Simulation summary

compound & system & functional & remark & result \\
\hline
reaction Ni(EtCp)* → Ni(cyclo[C(CHCH3)CHCHCHCH])* + H* on Ni-terminated δ-Ni2Si(100) (axes b < a < c) & - & RPBE//rev-vdW-DF2 & this method puts whole depositions too far uphill & reaction energy at infinite separation of the adsorbed species -0.14 eV \\
α-cristobalite SiO2(101) surface with a single-silanol density of 4.9 nm⁻² & reaction O-SiMe2(NMe2)* + O → O-SiMe(NMe2)(CH2)* + OH (hydrogen abstraction by a radical; following O-H* + SiMe2(NMe2)2 → O-SiMe2(NMe2)* + HNMe2; the grafted Si is bonded to one O of the surface), surface cell area 1.63 nm² & HSE06-D3(BJ)//r2SCAN+rVV10 & not checked against measurements & reaction energy ΔE, separated reactants → separated products 0.26 eV; reaction energy at the most stable site found, from separated reactants to separated products -0.01 eV \\